Compound; Case; Theory; Remark; Result
a-SiO2 (4.1 OH/nm²); loss peak (mostly the antisymmetric C-H stretch of CH2 bonded to two C) in the infrared difference spectrum (after less before, reacting groups only, field normal to the surface, 20 cm-1 line width) of the step O-H* + O-Si(nPr)Cl2* → (O)2Si(nPr)Cl* + HCl (earlier: Si(nPr)Cl3 binds at O-H and loses Cl as HCl), 1.5 nm² supercell; r2SCAN+rVV10; "such values missed their lab check in r2SCAN+rVV10; one small patch, and a learned potential made the glass; the product may have lower forms"; vibrational frequency in the harmonic approximation 3062 cm^-1
Si0.5Ge0.5 (001) 2x1, clean, fully strained to Si, in-plane strain −2.0%; reaction S (adatom) + Si (top layer) → S (top layer) + Si (adatom) (an adatom's exchange into the top layer), surface cell area 2.36 nm²; r2SCAN+rVV10; one random arrangement of the alloy; difference in zero-point energy between products and reactants (products minus reactants) -0.02 eV
extra Sc atom in FSG dielectric (SiOF) (7% F); ground-state site in each structural model, averaged over models; DD-PBE0 on r2SCAN geometries; "not checked against measurements; the glass is a bond-switching model"; "triple donor level (3+/2+) above E_v 3.86 eV; double donor level (2+/1+) above E_v 5.58 eV; donor level (1+/0) above E_v 7.76 eV"
α-Al2O3; La_Al–La_Al pair, most stable geometry for each charge state; DD-r2SCAN; not checked against measurements; "donor level (1+/0) above E_v 2.03 eV; ∂(ε(+1/0) − E_VBM)/∂P -1 meV/GPa; pressure coefficient of the depth of the (+1/0) charge transition level below the conduction band edge 52 meV/GPa"
amorphous In-Ga oxide (In:Ga = 1:2); "O atom (bonded to 3 In and 1 Ga; 3.22 Å from the defect) at interstitial H (charge +1; as a hydroxyl; nearest metals Ga at 2.3 Å, In at 2.4 Å, In at 2.6 Å, Ga at 2.7 Å and In at 2.9 Å)"; HSE06 on r2SCAN geometries; "such values missed their lab check; a learned potential made the glass; the sign means little, as η is near 1"; ¹⁷O quadrupole coupling constant (C_Q) 1.60 MHz
GaN; Be_Ga–F_N pair, charge -1, C1 but nearly Cs symmetry, local vibrational mode: the 3rd highest of 4, in a phonon gap; r²SCAN; -; "KE(defect Be)/KE(mode) 0.34; fraction of the mode's kinetic energy on one N atom 1.83 Å from the defect Be atom 0.23; fractional contribution to the mode's kinetic energy from the larger contributor of 2 nitrogen atoms 1.75 Å from the defect's beryllium 0.11; fractional contribution to the mode's kinetic energy from the smaller contributor of 2 nitrogen atoms 1.75 Å from the defect's beryllium 0.10; angle of the mode eigenvector to the crystallographic c axis at the defect's beryllium atom 21 degrees"
fluorinated bixbyite In2O3(111), with 3.4 F per nm²; "ligand transfer F* + AlCl(CH3)2 → CH3* + AlFCl(CH3), which hands CH3 to a top In atom (originally bonded to 3 O and 3 F; already with 2 CH3 in place of as many F; already 2.7 Å from its original site), 1.78 nm² cell"; r2SCAN+rVV10; "not checked against measurements; the reagent may bind far more strongly at the surface's O"; adsorption energy before reaction (negative if bound) -2.53 eV
Sn on the Ti site at the (131) twin boundary in C54 TiSi2; energetically preferred site, 0.73 nm² of boundary per solute atom, cell setting with a shortest and c longest; r²SCAN; -; "smallest Sn-Si spacing around the Sn solute 2.64 Å; smallest Sn-Ti spacing around the Sn solute 2.96 Å; Bader charge on the Sn solute atom 0.16 e; atomic volume of the Sn solute (Voronoi) 16.4 Å³"